Simulation summary

Si/Ti-terminated TiSi(210) with F at the transition state for inward diffusion, axes b < c < a, the most weakly bound atom of an adsorbed layer of 5.1 F atoms/nm² (5 per cell), with the others left on the surface, between its most stable site on the surface and that up to 2.15 Å deep | rev-vdW-DF2 | h_F above the clean-surface top atomic plane: -1.01 Å | r(F–nearest Ti): 1.99 Å | r(F–nearest Si): 2.42 Å | r(F···F) to the closest other F in the layer: 3.39 Å | Bader charge of the fluorine atom: -0.87 e